Relaxed structures from a DFT study of C on P's site in InAl3P4 (P-43m)

They can include metastable forms and reference structures, such as a clean host or a free molecule. Learned potentials proposed many of the starting structures, and made any amorphous part.

A periodic cell (Al18CIn6P23, charge -1), relaxed in r2SCAN:
48
Lattice="-5.5794 -5.5794 5.5794 -5.5794 5.5794 5.5794 -5.5794 0 -11.1589" pbc="T T T"
P -6.987 -1.412 -9.724
Al -8.344 -0.039 -8.318
P -6.974 1.477 -7.09
P -9.672 -1.527 -6.97
In -5.615 -0.039 -5.593
Al -8.339 2.797 -5.61
In -10.97 -5.403 -5.392
Al -8.565 -2.996 -5.352
C -9.682 -4.108 -4.108
P -12.545 -1.523 -4.098
P -7.083 -1.5 -4.136
P -9.707 1.461 -4.133
Al -10.925 -2.997 -2.989
Al -5.595 -2.787 -2.799
Al -13.907 -0.039 -2.782
Al -8.372 -0.011 -2.796
Al -2.777 0.019 -2.771
Al -11.185 2.794 -2.765
P -7.079 -4.131 -1.507
P -9.708 -1.503 -1.507
P -4.125 -1.452 -1.457
P -7.038 1.465 -1.462
P -9.689 4.19 -1.531
P -15.303 -1.41 -1.412
P -12.678 1.478 -1.41
In -11.183 -0.043 -0.058
Al -8.37 -2.791 -0.019
In -5.572 0.02 0.012
Al -8.389 2.832 -0.043
P -9.722 1.456 1.407
P -7.041 4.137 1.445
P -9.725 -4.125 1.451
P -7.026 -1.468 1.457
P -12.681 -1.393 1.467
P -4.106 1.453 1.495
Al -14.148 0.227 2.585
Al -11.191 -2.752 2.768
Al -5.56 -2.801 2.811
Al -8.376 0.011 2.765
Al -5.574 2.819 2.807
P -9.698 -1.458 4.118
P -7.035 1.458 4.116
P -6.984 -4.152 4.173
In -11.178 0.02 5.542
Al -8.342 -2.791 5.589
In -5.582 -0.025 5.569
Al -8.344 2.813 5.585
P -9.68 1.441 7.025

A periodic cell (Al18CIn6P23, charge +1), relaxed in r2SCAN with forces of up to 0.17 eV/Å left:
48
Lattice="-5.5794 -5.5794 5.5794 -5.5794 5.5794 5.5794 -5.5794 0 -11.1589" pbc="T T T"
P -7.086 -1.469 -9.608
Al -8.46 -0.04 -8.263
P -7.122 1.444 -7.003
P -9.712 4.124 -7.017
P -9.722 -1.547 -6.906
In -5.518 0.04 -5.658
Al -8.429 2.789 -5.517
Al -8.516 -2.78 -5.172
P -6.875 -1.415 -4.177
P -9.759 1.427 -4.074
C -9.476 -3.489 -3.479
Al -11.347 -2.967 -2.962
Al -8.295 -0.052 -2.898
Al -2.816 0.027 -2.833
Al -13.961 0.037 -2.747
Al -11.172 2.796 -2.701
P -9.394 -2.034 -2.044
P -9.647 4.227 -1.561
P -4.08 -1.449 -1.47
P -7.049 1.431 -1.501
P -12.73 1.519 -1.342
Al -8.262 -2.87 -0.066
Al -8.349 2.838 -0.092
In -11.302 0.033 0.05
In -5.583 -0.007 -0.038
P -9.704 -4.064 1.41
P -7.025 -1.462 1.424
P -9.642 1.421 1.351
P -7.048 4.131 1.44
P -12.751 -1.367 1.498
P -4.158 1.42 1.484
Al -11.213 -2.754 2.749
Al -5.575 -2.779 2.799
Al -8.357 -0.022 2.759
Al -14.077 0.402 2.785
Al -11.084 2.783 2.758
Al -5.627 2.775 2.782
P -7.075 -4.078 4.129
P -9.708 -1.484 4.081
P -12.44 1.418 4.143
P -7.059 1.442 4.128
In -5.838 5.383 5.422
Al -8.445 -2.787 5.599
In -11.09 -0.062 5.598
In -5.619 -0.015 5.594
Al -8.385 2.773 5.588
P -7.122 -1.442 7.028
P -9.711 1.454 7.057

A periodic cell (Al36CIn12P47, charge -1), relaxed in r2SCAN:
96
Lattice="5.5794 11.1589 5.5794 5.5794 5.5794 -11.1589 -5.5794 11.1589 -5.5794" pbc="T T T"
Al 0.002 13.962 -13.943
P 1.47 15.334 -12.674
Al 2.825 8.353 -11.153
In 0.003 11.15 -11.153
Al 2.769 13.973 -11.191
In -0.013 16.717 -11.179
Al 2.795 19.52 -11.172
P 4.193 9.629 -9.688
P 1.464 12.607 -9.693
P -1.455 15.265 -9.693
P 4.12 15.275 -9.71
P 1.454 18.177 -9.713
P 4.135 20.847 -9.705
Al 5.817 8.164 -8.561
Al 2.829 5.559 -8.366
Al 2.828 11.107 -8.387
Al 5.585 13.938 -8.378
Al 2.778 16.721 -8.371
Al 0.002 19.506 -8.373
Al 5.587 19.512 -8.363
Al 2.795 22.299 -8.372
Al -2.787 11.138 -8.33
Al -0.031 13.915 -8.327
P 4.188 7.042 -7.102
P 7.034 9.649 -7.072
P 1.466 9.685 -7.034
P -1.522 12.622 -6.972
P 4.122 12.605 -7.049
P 1.444 15.27 -7.022
P 7.036 15.271 -7.03
P 4.113 18.183 -7.035
P 7.045 20.844 -7.024
P 1.45 20.851 -7.03
P 4.124 23.765 -7.04
In 0.006 5.57 -5.577
Al 2.832 8.335 -5.611
Al -2.784 8.382 -5.577
In -0.02 11.138 -5.593
In 5.596 11.127 -5.62
Al 2.784 13.926 -5.577
Al 8.406 13.965 -5.574
In -0.041 16.705 -5.562
In 5.592 16.742 -5.573
Al 2.78 19.51 -5.569
Al 2.791 25.092 -5.572
In -5.383 11.342 -5.384
Al -2.983 13.743 -5.342
P 1.465 7.027 -4.116
P 4.137 9.69 -4.136
P -1.514 9.755 -4.11
C -4.092 12.629 -4.091
P 1.446 12.597 -4.125
P 7.053 12.602 -4.141
P -1.494 15.229 -4.125
P 4.128 15.273 -4.131
P 9.761 15.316 -4.149
P 1.437 18.181 -4.105
P 7.055 18.184 -4.11
P 4.119 20.85 -4.117
Al -2.982 11.376 -2.982
Al 0.004 2.773 -2.755
Al 2.771 5.528 -2.751
Al -0.033 8.393 -2.81
Al 2.788 11.142 -2.802
Al -0.015 13.941 -2.785
Al 5.588 13.931 -2.8
Al -2.786 16.705 -2.785
Al 2.787 16.719 -2.784
Al 0.004 19.545 -2.753
Al 5.587 19.512 -2.789
P -1.465 7.035 -1.464
P 4.11 7.026 -1.458
P 1.448 9.697 -1.46
P -1.499 12.607 -1.498
P 4.124 12.603 -1.465
P 7.043 15.27 -1.461
P -1.46 18.183 -1.46
P 4.119 18.186 -1.456
P 1.472 4.048 -1.388
P 1.453 15.268 -1.445
P 1.432 20.893 -1.398
In -0.013 5.554 -0.015
Al 2.779 8.358 0.005
In -0.031 11.166 -0.031
In 5.586 11.161 0.012
Al 2.795 13.933 0.008
In 0.008 16.745 0.009
P 1.455 7.012 1.455
P 4.128 9.691 1.454
P 1.462 12.592 1.462
P 7.049 12.605 1.476
P 4.135 15.265 1.463
P 1.466 18.196 1.467
Al 2.817 11.145 2.817
Al 2.79 16.724 2.789
P 4.168 12.576 4.168

A periodic cell (Al18CIn6P23, charge -1), relaxed in HSE06:
48
Lattice="-5.5794 -5.5794 5.5794 -5.5794 5.5794 5.5794 -5.5794 0 -11.1589" pbc="T T T"
P -6.991 -1.409 -9.72
Al -8.351 -0.034 -8.322
P -6.973 1.467 -7.085
P -9.679 -1.522 -6.973
In -5.613 -0.04 -5.587
Al -8.342 2.793 -5.611
In -10.966 -5.403 -5.393
Al -8.565 -2.997 -5.353
C -9.684 -4.112 -4.109
P -12.546 -1.516 -4.109
P -7.08 -1.5 -4.133
P -9.706 1.459 -4.128
Al -10.927 -2.996 -2.99
Al -5.595 -2.788 -2.798
Al -13.908 -0.035 -2.788
Al -8.369 -0.012 -2.795
Al -2.774 0.021 -2.771
Al -11.189 2.795 -2.767
P -7.078 -4.13 -1.504
P -9.704 -1.503 -1.505
P -4.122 -1.453 -1.459
P -7.038 1.464 -1.46
P -9.698 4.187 -1.525
P -15.294 -1.409 -1.415
P -12.672 1.466 -1.408
In -11.173 -0.043 -0.055
Al -8.37 -2.792 -0.016
In -5.576 0.012 0.006
Al -8.386 2.834 -0.042
P -9.716 1.458 1.41
P -7.037 4.139 1.447
P -9.725 -4.125 1.455
P -7.029 -1.464 1.458
P -12.677 -1.393 1.455
P -4.118 1.451 1.487
Al -14.148 0.226 2.585
Al -11.194 -2.751 2.767
Al -5.563 -2.8 2.81
Al -8.376 0.013 2.77
Al -5.573 2.821 2.811
P -9.701 -1.458 4.118
P -7.034 1.457 4.119
P -6.985 -4.148 4.173
In -11.177 0.017 5.542
Al -8.345 -2.793 5.589
In -5.577 -0.019 5.571
Al -8.343 2.814 5.585
P -9.685 1.442 7.021

A periodic cell (Al18CIn6P23, net moment 1 μB), relaxed in HSE06:
48
Lattice="-5.5794 -5.5794 5.5794 -5.5794 5.5794 5.5794 -5.5794 0 -11.1589" pbc="T T T"
P -6.999 -1.405 -9.719
Al -8.363 -0.054 -8.318
P -6.993 1.477 -7.088
P -9.691 -1.52 -6.964
In -5.618 -0.048 -5.575
Al -8.358 2.796 -5.602
In -10.978 -5.407 -5.39
Al -8.58 -3 -5.343
C -9.695 -4.107 -4.102
P -12.554 -1.513 -4.101
P -7.102 -1.492 -4.132
P -9.714 1.466 -4.12
Al -10.936 -2.995 -2.984
Al -5.611 -2.782 -2.791
Al -13.919 -0.052 -2.778
Al -8.384 -0.01 -2.789
Al -2.788 0.014 -2.764
Al -11.201 2.795 -2.768
P -7.09 -4.127 -1.499
P -9.718 -1.494 -1.501
P -4.136 -1.448 -1.451
P -7.051 1.473 -1.452
P -9.713 4.196 -1.526
P -15.311 -1.408 -1.408
P -12.691 1.479 -1.405
Al -8.379 -2.789 -0.011
In -11.183 -0.05 -0.044
In -5.592 0.01 0.01
Al -8.399 2.84 -0.036
P -9.734 1.471 1.414
P -9.74 -4.11 1.457
P -7.038 -1.459 1.465
P -12.694 -1.386 1.462
P -4.127 1.455 1.499
P -7.048 4.146 1.452
Al -14.164 0.222 2.585
Al -5.574 -2.806 2.815
Al -11.208 -2.746 2.776
Al -8.388 0.007 2.776
Al -5.589 2.821 2.815
P -9.712 -1.452 4.126
P -7.048 1.465 4.124
P -7.002 -4.139 4.176
In -11.19 0.017 5.545
Al -8.359 -2.793 5.596
In -5.591 -0.018 5.574
Al -8.355 2.816 5.589
P -9.688 1.446 7.032

A periodic cell (Al18CIn6P23, charge +1), relaxed in HSE06:
48
Lattice="-5.5794 -5.5794 5.5794 -5.5794 5.5794 5.5794 -5.5794 0 -11.1589" pbc="T T T"
P -7.086 -1.48 -9.603
Al -8.458 -0.037 -8.269
P -7.124 1.445 -7.005
P -9.713 4.119 -7.017
P -9.712 -1.545 -6.909
In -5.515 0.045 -5.664
Al -8.42 2.793 -5.516
Al -8.521 -2.778 -5.17
P -6.873 -1.415 -4.182
P -9.753 1.428 -4.083
C -9.48 -3.491 -3.481
Al -11.346 -2.966 -2.96
Al -8.298 -0.055 -2.903
Al -2.819 0.03 -2.834
Al -13.956 0.036 -2.74
Al -11.162 2.793 -2.704
P -9.393 -2.033 -2.041
P -9.644 4.224 -1.561
P -4.084 -1.448 -1.469
P -7.054 1.427 -1.505
P -12.733 1.538 -1.349
Al -8.265 -2.874 -0.068
Al -8.35 2.837 -0.094
In -5.584 -0.004 -0.037
In -11.328 0.064 0.07
P -9.706 -4.062 1.412
P -7.028 -1.466 1.421
P -9.64 1.42 1.352
P -7.053 4.126 1.446
P -12.749 -1.366 1.51
P -4.156 1.42 1.48
Al -11.212 -2.757 2.753
Al -5.57 -2.773 2.799
Al -8.355 -0.022 2.76
Al -14.083 0.405 2.786
Al -11.084 2.783 2.758
Al -5.624 2.769 2.78
P -7.07 -4.077 4.121
P -9.702 -1.488 4.082
P -12.44 1.414 4.142
P -7.061 1.445 4.131
In -5.852 5.368 5.411
Al -8.437 -2.792 5.6
In -11.088 -0.068 5.603
In -5.615 -0.016 5.589
Al -8.393 2.771 5.592
P -7.121 -1.439 7.026
P -9.708 1.449 7.065

A periodic cell (Al18CIn6P23, charge -1), relaxed in DD-RSH-CAM:
48
Lattice="-5.5794 -5.5794 5.5794 -5.5794 5.5794 5.5794 -5.5794 0 -11.1589" pbc="T T T"
P -6.987 -1.412 -9.724
Al -8.344 -0.039 -8.318
P -6.974 1.477 -7.09
P -9.672 -1.527 -6.97
In -5.615 -0.039 -5.593
Al -8.339 2.797 -5.61
In -10.97 -5.403 -5.392
Al -8.565 -2.996 -5.352
C -9.682 -4.108 -4.108
P -12.545 -1.523 -4.098
P -7.083 -1.5 -4.136
P -9.707 1.461 -4.133
Al -10.925 -2.997 -2.989
Al -5.595 -2.787 -2.799
Al -13.907 -0.039 -2.782
Al -8.372 -0.011 -2.796
Al -2.777 0.019 -2.771
Al -11.185 2.794 -2.765
P -7.079 -4.131 -1.507
P -9.708 -1.503 -1.507
P -4.125 -1.452 -1.457
P -7.038 1.465 -1.462
P -9.689 4.19 -1.531
P -15.303 -1.41 -1.412
P -12.678 1.478 -1.41
In -11.183 -0.043 -0.058
Al -8.37 -2.791 -0.019
In -5.572 0.02 0.012
Al -8.389 2.832 -0.043
P -9.722 1.456 1.407
P -7.041 4.137 1.445
P -9.725 -4.125 1.451
P -7.026 -1.468 1.457
P -12.681 -1.393 1.467
P -4.106 1.453 1.495
Al -14.148 0.227 2.585
Al -11.191 -2.752 2.768
Al -5.56 -2.801 2.811
Al -8.376 0.011 2.765
Al -5.574 2.819 2.807
P -9.698 -1.458 4.118
P -7.035 1.458 4.116
P -6.984 -4.152 4.173
In -11.178 0.02 5.542
Al -8.342 -2.791 5.589
In -5.582 -0.025 5.569
Al -8.344 2.813 5.585
P -9.68 1.441 7.025

A periodic cell (Al18CIn6P23, net moment 1 μB), relaxed in DD-RSH-CAM:
48
Lattice="-5.5794 -5.5794 5.5794 -5.5794 5.5794 5.5794 -5.5794 0 -11.1589" pbc="T T T"
P -7.001 -1.406 -9.718
Al -8.362 -0.057 -8.317
P -6.995 1.479 -7.092
P -9.689 -1.524 -6.966
In -5.617 -0.05 -5.575
Al -8.358 2.797 -5.603
In -10.976 -5.405 -5.388
Al -8.58 -2.999 -5.342
C -9.691 -4.102 -4.097
P -12.556 -1.516 -4.099
P -7.104 -1.494 -4.13
P -9.713 1.468 -4.118
Al -10.935 -2.995 -2.983
Al -5.611 -2.782 -2.791
Al -13.919 -0.054 -2.778
Al -8.384 -0.01 -2.789
Al -2.789 0.014 -2.764
Al -11.202 2.796 -2.768
P -7.092 -4.125 -1.5
P -9.716 -1.497 -1.503
P -4.134 -1.45 -1.454
P -7.054 1.475 -1.454
P -9.71 4.193 -1.53
P -15.31 -1.41 -1.41
P -12.695 1.482 -1.407
Al -8.379 -2.789 -0.011
In -11.183 -0.051 -0.045
In -5.591 0.009 0.01
Al -8.399 2.841 -0.036
P -9.733 1.474 1.415
P -9.739 -4.107 1.459
P -7.041 -1.46 1.467
P -12.697 -1.387 1.464
P -4.123 1.457 1.502
P -7.051 4.145 1.454
Al -14.164 0.223 2.586
Al -5.575 -2.806 2.815
Al -11.209 -2.745 2.776
Al -8.388 0.007 2.776
Al -5.589 2.821 2.815
P -9.709 -1.455 4.123
P -7.05 1.468 4.122
P -7.004 -4.138 4.175
In -11.189 0.016 5.545
Al -8.359 -2.793 5.596
In -5.591 -0.018 5.573
Al -8.356 2.816 5.589
P -9.685 1.447 7.035

A periodic cell (Al18CIn6P23, charge +1), relaxed in DD-RSH-CAM:
48
Lattice="-5.5794 -5.5794 5.5794 -5.5794 5.5794 5.5794 -5.5794 0 -11.1589" pbc="T T T"
P -7.087 -1.482 -9.6
Al -8.458 -0.038 -8.268
P -7.129 1.447 -7.005
P -9.709 4.119 -7.018
P -9.711 -1.548 -6.91
In -5.516 0.045 -5.664
Al -8.42 2.796 -5.515
Al -8.522 -2.779 -5.17
P -6.876 -1.417 -4.179
P -9.75 1.431 -4.079
C -9.484 -3.492 -3.483
Al -11.351 -2.967 -2.961
Al -8.3 -0.056 -2.9
Al -2.82 0.032 -2.833
Al -13.955 0.037 -2.738
Al -11.162 2.792 -2.702
P -9.393 -2.039 -2.046
P -9.642 4.222 -1.566
P -4.081 -1.45 -1.472
P -7.057 1.43 -1.508
P -12.732 1.536 -1.345
Al -8.267 -2.871 -0.069
Al -8.351 2.837 -0.095
In -5.585 -0.004 -0.038
In -11.314 0.047 0.054
P -9.704 -4.058 1.414
P -7.03 -1.468 1.423
P -9.641 1.42 1.35
P -7.057 4.123 1.448
P -12.75 -1.363 1.51
P -4.154 1.422 1.483
Al -11.213 -2.755 2.752
Al -5.57 -2.773 2.8
Al -8.356 -0.021 2.759
Al -14.084 0.406 2.787
Al -11.083 2.782 2.757
Al -5.623 2.77 2.78
P -7.071 -4.075 4.121
P -9.7 -1.49 4.078
P -12.442 1.417 4.14
P -7.064 1.447 4.128
In -5.839 5.379 5.424
Al -8.438 -2.792 5.599
In -11.088 -0.069 5.603
In -5.615 -0.015 5.59
Al -8.392 2.772 5.592
P -7.125 -1.44 7.027
P -9.706 1.451 7.067
